DFT results

VTaC2 (P-3m1) was studied in DFT (PBEsol), where its frequency of the lowest Γ-point optical mode (negative values denote imaginary frequencies) equals 118.0 cm-1, its phonon-limited basal-plane resistivity at room temperature equals 38.79 μΩ cm, its phonon contribution to the c-axis resistivity at room temperature equals 21.92 μΩ cm, its electron-phonon coupling strength λ equals 0.558 and its electron mean free path λ (300 K) equals 3.463 nm.
Within PBEsol on HSE06 bands + SOC, GeSiC2 (R3m) (-1.2% biaxial strain in the (11-20) plane) (remark: doubtful) is found to have an orientation-averaged electron mobility at room temperature of 818.4 cm² V⁻¹ s⁻¹, an electron mobility at room temperature averaged over directions in the strained plane of 847.4 cm² V⁻¹ s⁻¹, a μ_e at room temperature (⊥ strained plane) of 760.6 cm² V⁻¹ s⁻¹, a directionally averaged hole mobility at room temperature of 469.8 cm² V⁻¹ s⁻¹, a μ_h (strain-plane average, 300 K) of 528.1 cm² V⁻¹ s⁻¹ and a hole mobility μ_h normal to the plane of strain at room temperature of 353.2 cm² V⁻¹ s⁻¹.